{"formula": "AlSb", "case": "substitutional Re impurity at the Al site", "xc": "r2SCAN+rVV10", "remark": "this charge state isn't settled", "nearest-neighbour distance d_NN of Re (neighbour: Sb), charge +1 [Å]": 2.61, "displacement of Re from the lattice site in charge state +1 [Å]": 0.07}